First-principles data

r²SCAN predicts that InGaAlP3 (Imm2, #44) (+1% biaxial strain in the (001) plane) has a direction-averaged hole mass m_h (harmonic mean) of 0.265 mₑ.